Q: What does HSEsol give for the (010) facet of CdZnO2 (Pna2_1, #33) (10.3 Å film)?
A: The calculated direct band gap is 2.017 eV.

Task: estimate the r2SCAN meta-GGA result for a (10-10) slab of MgLaPd2Ge2 (about 8 Å thick (on the ordered crystal's own axes)).
Answer: work function Φ 4.54 eV

Task: estimate the HSE06 hybrid DFT result for the (100) facet of La2Sb (Pnma, #62) (10.3 Å film).
Answer: N(E) within ~0.2 eV of E_F 0.866 states/eV per atom

Q: What does HSE06 hybrid DFT give for the (311) facet of Cu3Au-type VIr3 (5.7 Å film)?
A: The calculated bandgap energy is 0.00 eV.

Q: What does DFT-LDA give for the (11-20) facet of HfInSe2 (R3m, #160) (7.2 Å film)?
A: The surface energy per unit area is 0.81 J m⁻².

Q: What does PET-OMat-S (machine-learned potential) give for SrBaCaNSb (Pmmm, #47)?
A: The bulk modulus K is 45 GPa.

Q: What does DFT-LDA give for the (010) facet of NaBH3 (P-1, #2) (12.7 Å film)?
A: The electron affinity is 0.64 eV.

Task: estimate the r2SCAN meta-GGA result for a neutral missing carbon atom (site 7 of 7) in Hf3TaNb3C7 (Cm, #8) (42-atom cell).
Answer: N(E) within ~0.4 eV of E_F 0.253 states/eV per atom

Task: estimate the MACE-MPA-0 (machine-learned potential) result for cadmium substituting for magnesium in Ca4MgAg5 (P4/mmm, #123) (1 in 4).
Answer: substitution energy 0.19 eV

Task: estimate the vdW-DF-cx result for Hf3V2Se9Te (P3m1).
Answer: N(E) within ~0.4 eV of E_F 0.408 states/eV per atom, spin polarization near E_F 66.77 % and largest atomic spin magnetic moment 1.334 μ_B

Q: What does r2SCAN meta-GGA give for the (010) facet of TcP3 (Pnma, #62) (4.6 Å film)?
A: The electron affinity is 4.31 eV.

Task: estimate the PET-OMAD-S (machine-learned potential) result for BeCdSnPbAs4 (C2).
Answer: mixing energy relative to BeCdSn2As4 and BeCdPb2As4 in the I-4 structure 7.322 meV per atom

Q: What does r2SCAN+rVV10 give for lithium substituting for zinc in CdSnZnO3 (P2_1/m, #11) (1 in 4)?
A: The substitution energy is -0.17 eV.

Task: estimate the DFT (PBEsol) result for the (110) facet of HfTe4 (P4/mcc, #124) (18.4 Å film).
Answer: surface energy per unit area 0.24 J m⁻²

Task: estimate the MS-PBEl result for the (11-20) facet of Zr2TaC2N (P3m1, #156) (8.1 Å film) (remark: doubtful: it includes the strain energy of another functional's geometry).
Answer: surface energy per unit area 2.87 J m⁻²

Q: What does HSE06 hybrid DFT give for a (11-20) slab of Mg2YAs2 (about 11 Å thick (on the ordered crystal's own axes))?
A: The calculated bandgap energy is 0.00 eV.

Task: estimate the optPBE-vdW result for iron substituting for molybdenum (next to 6 Te) in NbMo3Se4Te4 (P3m1, #156) (8.33% Fe) (remark: doubtful: the cells may differ in a second way, such as a distortion that only some of them made, so their differences needn't come from the stated change).
Answer: total spin moment m_s of the cell 1.334 μ_B

Q: What does HSE06 hybrid DFT give for SnSi3 (Pmmn, #59)?
A: The mean atomic volume is 23.3 Å3/atom.

Task: estimate the r2SCAN+D3(BJ) result for RhSeI (P2_1/m, #11).
Answer: mean atomic volume 25.6 Å3/atom

Task: estimate the HSEsol+SOC result for the (101) facet of Ba2Ag (I4/mmm, #139) (11.7 Å film).
Answer: work function Φ 2.36 eV

Task: estimate the HSE06 hybrid DFT result for a neutral P vacancy (site 2 of 3) in Ga3Al3P5As (P2) (24-atom cell).
Answer: calculated widest band gap in the vicinity of the Fermi level 0.783 eV and calculated energy gap between occupied and unoccupied states 0.000 eV

Task: estimate the r2SCAN meta-GGA result for gold substituting for iron (site 2 of 2) in FeSi2 (iron disilicide) (Cmce, #64) (1 in 8).
Answer: calculated energy gap between occupied and unoccupied states 0.000 eV

Q: What does r2SCAN meta-GGA give for Cd substituting for Al in C15 ScAl2 (Fd-3m) (1 in 16)?
A: The lattice parameter along the a axis is 7.586 Å, the mean distance between the dopant and its 6 nearest neighbours is 2.710 Å and the volumetric strain based on volume per atom is 1.217 %.

Task: estimate the r2SCAN+rVV10 result for In3AlGa2P6 (Cm, #8).
Answer: mean atomic volume 22.7 Å3/atom

Task: estimate the HSE06 hybrid DFT result for Co substituting for Zn in ZnAl2O4 spinel (Fd-3m) (1 in 4).
Answer: substitution energy 0.03 eV

Task: estimate the vdW-DF-cx result for the (11-20) surface of Sc4Ir2Si (R-3m) (11.3 Å film) (remark: doubtful: it includes the strain energy of another functional's geometry).
Answer: surface energy per unit area 1.74 J m⁻²

Task: estimate the HSEsol result for In4S3Se3 (C2, #5).
Answer: calculated direct band gap 0.670 eV

Q: What does HSE06 hybrid DFT give for the (110) facet of CaIrO3-type NaCoF3 (11.4 Å film)?
A: The largest atomic spin magnetic moment is 2.730 μ_B.

Q: What does r2SCAN meta-GGA give for the (101) surface of W2Mo5 (I4/mmm) (9.3 Å film)?
A: The average distance from each atom to its closest neighbor is 2.615 Å, the slab thickness between the outermost nuclei is 8.464 Å and the shortest interatomic distance d_min is 2.558 Å.

Task: estimate the r2SCAN meta-GGA result for the (10-10) facet of CaZnSn (P6_3mc, #186) (12.0 Å film).
Answer: surface energy per unit area 1.25 J m⁻²

Task: estimate the PBEsol+DMFT result for chromium substituting for manganese in H2MnP2O7 (C2/c, #15) (1 in 4).
Answer: maximum long-time d-shell magnetic moment in the paramagnetic phase 4.873 μ_B and maximum equal-time d-shell moment 4.886 μ_B

Task: estimate the PBEsol+DMFT result for mercury substituting for gallium in D03 Fe3Ga (1 in 8).
Answer: maximum long-time d-shell magnetic moment in the paramagnetic phase 2.381 μ_B and maximum equal-time d-shell moment 2.649 μ_B